Computed values

* Ru$_{3}$Al$_{2}$B$_{2}$ (space group Cmmm, #65): r2SCAN ρ 8.08 g/cm3, ΔE vs. competing phases 81 meV/atom, E$_{coh}$ per atom 6.01 eV atom⁻¹, D(E$_{F}$) 0.35 per eV per atom
* Bi$_{2}$Ir$_{2}$O$_{7}$ (space group Fd$\bar{3}$m, #227): r2SCAN ρ 11.01 g/cm3, ΔE vs. competing phases -9 meV/atom, E$_{coh}$ per atom 4.63 eV atom⁻¹, D(E$_{F}$) 0.37 per eV per atom